Calculated properties

## Ag₄NaF₇ (P1, no. 1)
r²SCAN results
E above hull: 2 meV/atom
cohesion energy: 3.11 eV per atom
volumetric mass density: 5.82 g/cc